Computed values

Sc8FeGa3 [P6_3mc] / r2SCAN / site moments (Fe): -1.53 μB
CaAgPuCl6 [P-31c] / r2SCAN+rVV10 / site moments (Pu): 4.71 μB
TiTaNi [Fmmm] / r2SCAN / site moments (Ti): 0.14 μB / site moments (Ta): -0.04 μB
BaMgIrAl2 [P4/mmm] / r2SCAN / site moments (Ba): 0.11 μB / site moments (Ir): 0.12 μB
K4La3CeTe8 [R-3m] / r2SCAN+rVV10 / site moments (Ce): 1.04 μB
Ba3Fe2TiO9 [P-3m1] / r2SCAN+U / site moments (Fe): 3.61 μB / site moments (Ti): 0.06 μB
FeRhPdPt [I-4m2] / r2SCAN / site moments (Fe): 3.45 μB / site moments (Rh): 1.01 μB / site moments (Pd): 0.44 μB / site moments (Pt): 0.50 μB
LaHfCo10 [Pmmm] / r2SCAN / site moments (La): -0.26 μB / site moments (Hf): -0.33 μB